Calculated properties

GeSn2Zn3O6 [P4mm], at 2 GPa | DD-r2SCANH | theoretical band gap: 2.48 eV
orthorhombic Pd2CuSn [Pmmn] | r2SCAN-L | theoretical band gap: 0.00 eV